DFT results

Ba₃Mg₂Cu₂Bi₄ (P-3m1), (0001) plane strained biaxially by +2% by SevenNet-l3i5+D3(BJ) (machine-learned potential) -> average volume per atom 32.1 Å3/atom
CoCu₂ (P-3m1) by PET-OMat-S (machine-learned potential) -> lowest optical-branch frequency at the BZ center (negative for an imaginary mode) 101.3 cm-1
BaZnSb2 (P4/nmm) by MS-B86bl -> theoretical bandgap energy 0.00 eV
SrNi₂Ga₂ (Fddd) by PBEsol -> lowest optical-branch frequency at the BZ center (negative for an imaginary mode) 48.29 cm-1
Cd2CrAl3O8 (R-3m) by HSE06 (remark: doubtful: it includes the strain energy of another functional's geometry) -> formation enthalpy -2.45 eV per atom
Li2MgSi (F-43m) by r2SCAN -> average volume per atom 15.9 Å3/atom
CuHg₂AlSe₄ (Cm) by PBEsol -> formation enthalpy -0.36 eV per atom
Nb₆MnAl (Pm-3) by r2SCAN -> average volume per atom 16.8 Å3/atom
MnFeCo2Ni (Fmm2) by PBEsol -> formation enthalpy 0.10 eV per atom
LaPtAl (C2/m) by MACE-MPA-0 (machine-learned potential) -> average volume per atom 23.7 Å3/atom
LiAg₂TaSe₄ (Ima2) by PBEsol -> formation enthalpy -0.37 eV per atom
Sr₂Pd₃ZnGe₄ (P-4m2) by PET-OMat-S (machine-learned potential) -> average volume per atom 20.5 Å3/atom